Compound & Case & Method & Remark & Result \\
\hline
polar orthorhombic (Pca21) Hf0.5Zr0.5O2 with Mg on 3.12% of the cation sites and compensating vacancies on 1.56% of the O sites & (001) film at 0% biaxial strain, one quasi-random Zr16Hf15MgO63 cell, single domain, axis 1 the long one and 3 along the polarization as counted from fluorite & r2SCAN & not checked against measurements & elastic stiffness constant C$_{11}$ 351 GPa; elastic stiffness constant C$_{22}$ 388 GPa; elastic stiffness constant C$_{33}$ 391 GPa; elastic stiffness constant C$_{23}$ 127 GPa; elastic stiffness constant C$_{13}$ 104 GPa; elastic stiffness constant C$_{12}$ 134 GPa \\
the gas-phase dissociation MoFCl4⁻ → MoFCl3 + Cl⁻ & - & ωB97M-V//ωB97X-D3(BJ) & not checked against measurements & ΔE$_{diss}$(0 K) 2.58 eV \\